amorphous Si3N4 functionalized with fluorine at 4.3 atoms/nm² and NH at 4.3 groups/nm², (dimethylamino)trimethylsilane adsorbed, in-plane cell area 1.16 nm², pressure of the gas 10 Pa
functional: transition-state theory on optB88-vdW//r²SCAN+rVV10
remark: not checked against measurements; one patch of a glass that a learned potential made; the slab has a lower form
log10 of the equilibrium fractional coverage of the molecular (non-dissociated) precursor state at 250 °C, ignoring its reactions: -6.0

SiI2CH3* → CH3* + SiI2* on Cu(111)
functional: harmonic transition-state theory on rev-vdW-DF2
remark: this method missed its lab check on barriers; the barrier may be too low, as DFT didn't follow the whole path
log10 k_fwd (s⁻¹) at 200 °C: -1.8
log10 k_fwd (s⁻¹) at 300 °C: 0.7
log10 k_fwd (s⁻¹) at 400 °C: 2.5
300 °C reverse rate constant per site at unit coverages, log10(k/s⁻¹): 1.8

dipolar dissociation (DD) channel e⁻ + FeH2(CO)2 → H⁻ + [FeH(CO)2]⁺ + e⁻ (gas phase)
functional: CCSD(T)//ωB97X-D3(BJ)
remark: not checked against measurements; some of this molecule's thresholds have a large triples correction; a ground state's spin is unsure; a structure keeps a stray imaginary mode
thermochemical threshold at 0 K: 9.19 eV

hydroxylated bixbyite In2O3(111), with 3.4 bridging OH per nm², surface O atom (bonded to 3 In; 0.8 Å below the surface's top heavy atom; one of 9 alike)
functional: r²SCAN+rVV10
shortest O–In bond length: 2.13 angstrom
longest O–In bond length: 2.21 angstrom

gaseous MgBr2⁻, doublet, anion of: magnesium dibromide
functional: ωB97X-D3(BJ)
centre-to-ligand Mg–Br distance: 2.462 angstrom
bond angle ∠(Br–Mg–Br): 117 °

SrNi2Ge [P63/mmc], single-crystalline, (10-10) top surface, in-plane current with I ⟂ [-12-10], specularity parameter p = 0 at all surfaces
functional: r²SCAN + a Boltzmann size-effect model
remark: not checked against measurements; its bulk resistivity comes from a calculation that missed its lab check
square-wire resistivity at 295 K and 5 nm linewidth: 445 μΩ-cm
square-wire resistivity at 295 K and 10 nm linewidth: 260 μΩ-cm
square-wire resistivity at 295 K and 20 nm linewidth: 169 μΩ-cm

amorphous In-Ga oxide (In:Ga = 1:2)
functional: DD-PBE0
remark: a learned potential made the glass; larger cells give narrower gaps
calculated band gap with tail states: 3.95 eV

amorphous SiO2 with 2.1 OSiMe3 and 2.1 OH per nm², band of the rock of CH3 bonded to Si (mixed with the antisymmetric Si-C stretch of CH3 bonded to Si; the 2nd highest in wavenumber of 3 such; 6 modes per cell), 1.5 nm² cell
functional: r²SCAN+rVV10
remark: one small patch, and a learned potential made the glass
contribution of the assigned motion to the band: 60 %

a-InGaZnO (In:Ga:Zn = 10:1:1), In atom (bonded to 6 O at 2.08 to 2.30 Å), quenched structure 4, no defects
functional: r²SCAN with semicore states
remark: such values missed their lab check, which had only other elements; a learned potential made the glass; the sign means little, as η is near 1
quadrupole coupling constant C_Q of ¹¹⁵In: 140 MHz

gaseous [InPh3]2
functional: PBE0-D3(BJ)
d_min(In-C), central atom to ligand: 2.149 angstrom
longest In–C coordination distance at the In center: 2.832 angstrom
intrinsic atomic orbital charge on the central In: 0.83 e
QTAIM charge on the central In: 1.30 e
internuclear distance between the central atoms: 3.597 angstrom

clean Ru(0001) surface, HfCl4 adsorbed on a full inhibitor layer of 2,2,6,6-tetramethyl-3,5-heptanedione (enol) (bound by Hthd → C11H19O2* + ½ H2; 1.9 per nm²), less one molecule per cell,, 1.57 nm² surface unit cell
functional: r²SCAN+rVV10
remark: not checked against measurements
molecular E_ads, negative for exothermic adsorption: -3.04 eV

LuNiC2 [Amm2], r2SCAN structure, axes a < b < c
functional: LAK
remark: the lattice has imaginary phonons at 295 K in one or more functionals
ballistic conductance per unit area across the (001) plane: 0.155 ×10¹⁵ S/m²
ballistic conductance per unit area across the (100) plane: 0.585 ×10¹⁵ S/m²
ballistic conductance per unit area across the (010) plane: 0.265 ×10¹⁵ S/m²
ballistic conductance per unit area across the (110) plane: 0.469 ×10¹⁵ S/m²
ballistic conductance per unit area across the (101) plane: 0.510 ×10¹⁵ S/m²
ballistic conductance per unit area across the (011) plane: 0.230 ×10¹⁵ S/m²